{"compound": "CsLi17VSb5S24", "space_group": "P1", "method": "r²SCAN+rVV10", "volume [Å³ per atom]": 22.5}
{"compound": "Hf3Si4AsTe", "space_group": "Amm2", "method": "r²SCAN", "volume [Å³ per atom]": 18.9}
{"compound": "orthorhombic W₂TiN₄", "space_group": "Pnnm", "method": "r²SCAN", "volume [Å³ per atom]": 10.5}
{"compound": "orthorhombic La₃GeC", "space_group": "Pnma", "method": "r²SCAN", "volume [Å³ per atom]": 27.0}
{"compound": "Hf4AsN4Te", "space_group": "Pmmm", "method": "r²SCAN", "volume [Å³ per atom]": 18.5}
{"compound": "Cs2Zr11Al3Sb2", "space_group": "I4/mmm", "method": "r²SCAN", "volume [Å³ per atom]": 29.5}
{"compound": "triclinic V₂Cr₃Fe₃Li₄O₁₆", "space_group": "P1̄", "method": "r²SCAN+U", "volume [Å³ per atom]": 10.2}
{"compound": "Ti2InN", "space_group": "P63/mmc", "method": "r²SCAN", "volume [Å³ per atom]": 14.3}
{"compound": "Al4SnTe4", "space_group": "I-4", "method": "r²SCAN+rVV10", "volume [Å³ per atom]": 31.0}
{"compound": "trigonal Sc₁₂CsSi₂Te₁₂", "space_group": "P3̄m1", "method": "r²SCAN+rVV10", "volume [Å³ per atom]": 25.7}
{"compound": "half-Heusler TiIrAs", "space_group": "F-43m", "method": "HSE", "volume [Å³ per atom]": 16.9}
{"compound": "orthorhombic MnNiMgO₄", "space_group": "Imma", "method": "r²SCAN+U", "volume [Å³ per atom]": 10.2}
{"compound": "Ga2AlP3", "space_group": "Cmc21", "method": "r²SCAN", "volume [Å³ per atom]": 20.4}
{"compound": "Rh2IrS4", "space_group": "C2/m", "method": "r²SCAN+rVV10", "volume [Å³ per atom]": 16.0}
{"compound": "rhombohedral Nb₉Ir₂N₈", "space_group": "R3m", "method": "LDA", "volume [Å³ per atom]": 11.2}
{"compound": "tetragonal GaMg₂NaTe₄", "space_group": "I4̄2m", "method": "r²SCAN+rVV10", "volume [Å³ per atom]": 33.5}